Simulation summary

compound, case, theory, remark, result
α-cristobalite SiO2(101) with 4.9 single silanols per nm², "reaction O-Si(SiCl3)Cl2* + N2H4 → O-Si(SiCl3)Cl(NHNH2)* + HCl (co-reactant's ligand exchange; following O-H* + Si2Cl6 → O-Si(SiCl3)Cl2* + HCl; the grafted Si is bonded to one O of the surface; SiCl3 = trichlorosilyl), 1.63 nm² cell", r²SCAN+rVV10, the saddle covers only part of the step, "Δμ_⊥ per cell (TS minus unreacted surface, positive toward vacuum) 0.40 e Å; net Hirshfeld charge on the reacting Si centre at the saddle point 0.38 e; net Hirshfeld charge on the reacting Cl centre at the saddle point -0.30 e; net Hirshfeld charge on the reacting N centre at the saddle point -0.06 e; net Hirshfeld charge on the reacting H centre at the saddle point 0.09 e"
otherwise bare AlAs(110) surface, "reaction H* + H* → H2(g) (recombinative desorption) at two top atoms that face each other across a trough (Al-H and As-H), simulation cell of area 1.36 nm²", r²SCAN+rVV10, -, "Δμ_⊥ per cell (TS minus unreacted surface, positive toward vacuum) 0.06 e Å; μ_after − μ_before for the surface in this step (per cell, outward component, without any gaseous product) 0.04 e Å"
H-covered AlN(0001), "neutral P atom on N's site, H on three top atoms in four, 1.00 nm² cell", r²SCAN+rVV10, includes a rearrangement of the surface, "change in the cell's outward dipole (with P in the second atomic layer, from the slab with P in the sixth atomic layer) 0.37 e Å"
monoclinic HfO₂(001) bearing 7.6 bridging OH per nm² (hydroxylated), "reaction O-H* + (O)2SiCl2* → (O)3SiCl* + HCl (later ligand exchange; following O-H* + SiCl4 → O-SiCl3* + HCl and then O-H* + O-SiCl3* → (O)2SiCl2* + HCl; the grafted Si is bonded to three O of the surface), simulation cell of area 1.06 nm²", r²SCAN+rVV10, the saddle covers only part of the step; the saddle may be that of another motion, "Δμ_⊥ per cell (TS minus unreacted surface, positive toward vacuum) -0.40 e Å"
InP(110) (clean surface), "reaction H2S(g) → SH* + H* (dissociative adsorption; SH goes to the In atom and H to the P atom) at two top atoms that face each other across a trough (bare In and bare P), simulation cell of area 1.47 nm²", r²SCAN+rVV10, -, "Δμ_⊥ per cell (TS minus unreacted surface, positive toward vacuum) -0.05 e Å; change in the cell's outward dipole with the products adsorbed, from the surface before the step -0.23 e Å"
(0001)-oriented beta-Si₃N₄ with surface concentrations of 6.0 NH₂/nm2 and 6.0 NH/nm2, "reaction N-H* + W(NtBu)2(NMe2)2 → N-W(NtBu)(NHtBu)(NMe2)2* (addition across a double bond), simulation cell of area 1.50 nm²", r²SCAN+rVV10, -, "change in the cell's outward dipole with the products adsorbed, from the surface before the step 0.06 e Å"
adsorbate-free β-Ga₂O₃(010), "etch step (*F)(*O)2(*OH)GaF2 → the surface without it + GaF3(g) (GaF3 leaving; once the site has reacted with 3 HF), in-plane cell area of 1.37 nm²", r²SCAN+rVV10, "it's only for a move to another site; the saddle may be that of another motion; the surface is metastable, as it has a lower form", "Δμ_⊥ per cell (initial surface → TS, outward positive) 0.26 e Å"
(100) surface of Si₀.₅Ge₀.₅ in the 2×1 reconstruction with one H at each end of every dimer, "etch step (*Ge)2(*SiH)Ge• + SF6(g) → (*Ge)2(*SiH)GeF + SF5(g) (the dangling bond taking F from SF6), in-plane cell area of 1.22 nm²", r²SCAN+rVV10, one random arrangement of the alloy, "Δμ_⊥ per cell (initial surface → TS, outward positive) -0.30 e Å; TS Hirshfeld charge (reacting Ge atom) 0.09 e; TS Hirshfeld charge (reacting S atom) 0.60 e; TS Hirshfeld charge (reacting F atom) -0.16 e; outward dipole difference per cell, μ_final − μ_initial, between the surfaces after and before the step, with any gaseous product desorbed -0.21 e Å"